DFT results

At the MACE-MPA-0+D3(BJ) (machine-learned potential) level, Li2AgCl3 (Immm) shows a ΔE_f of -1.53 eV/atom.
At the r²SCAN level, HfTa2Nb2C5 (R3m) shows a ΔE_f of -0.82 eV/atom.
According to r²SCAN, LiInSnO4 (Pmc21) has a ΔE_f of -1.94 eV/atom.
At the r²SCAN level, KAlSTe (Pmm2) shows a ΔE_f of -1.02 eV/atom.
At the GGA-PBE level, WGeSi2O8 (C2/m) shows a ΔE_f of -1.97 eV/atom.
At the GGA-PBEsol level, PTaO4 (Cmmm) shows a ΔE_f of -2.07 eV/atom.
At the PET-OMat-S (machine-learned potential) level, Si3Sn (Fm-3m) shows a ΔE_f of 0.62 eV/atom.
According to r²SCAN, HfZrCN (P1) (remark: doubtful: it includes the strain energy of another functional's geometry) has a ΔE_f of -1.38 eV/atom.
At the vdW-DF-cx level, KLiTaNbO6 (R3) (remark: doubtful: it includes the strain energy of another functional's geometry) shows a ΔE_f of -2.78 eV/atom.
According to MS2, marcasite FeS2 (Pnnm) (remark: doubtful: it includes the strain energy of another functional's geometry) has a ΔE_f of -0.68 eV/atom. In the lab, it shows a formation enthalpy of -169.4 kJ/mol (marcasite, 298 K).
According to GGA-PBEsol, BaSrZr2O6 (Fm-3m) has a ΔE_f of -3.35 eV/atom.
At the PET-OMat-S (machine-learned potential) level, W3MoS8 (P-6m2) (remark: doubtful: it includes the strain energy of another functional's geometry) shows a ΔE_f of -0.81 eV/atom.